Simulation summary

[PBEsol] Al₆Ga₂Ru (space group P6̄2m): B0 = 98 GPa
[MACE-MPA-0 (machine-learned potential)] AlGa₂N₂As (space group Imm2) (remark: doubtful: it relaxed to a cell whose proportions differ from the given one's by over 8%): B0 = 98 GPa
[PBEsol] NiCo₂RuSi₂ (space group P3m1): shear modulus (VRH average) = 64.23 GPa, Hill-averaged Young's modulus = 177.5 GPa, elastic tensor component C11 = 376.2 GPa, elastic tensor component C12 = 246.1 GPa, elastic tensor component C13 = 147.2 GPa, elastic tensor component C33 = 424.3 GPa
[r2SCAN] Hg₂Pb₃Se₅ (space group R3̄m): enthalpy of formation = -0.4 eV per atom
[r2SCAN] HgBa₂As₂ (space group Cmc2₁): cell volume per atom = 33 A^3/atom
[r2SCAN] YLuCu4O8 (space group I-4): net magnetic moment μ = 0.1 Bohr magnetons per atom
[SCAN+rVV10] Pt₂SnS₃Se₃ (space group P3m1): electron effective mass = 0.50 m_0
[r2SCAN] Ta₂AlTiO₈ (space group I4̄), lattice fixed to that of YAlTa₂O₈: net magnetic moment μ = 0.1 Bohr magnetons per atom